First-principles data

VPSiO in Pmc2₁; PBEsol (remark: not the ground state); heat of formation -0.75 eV atom⁻¹
PdAs₂F₁₂ in P1̄; MS-PBEl (remark: doubtful: it includes the strain energy of another functional's geometry); heat of formation -1.71 eV atom⁻¹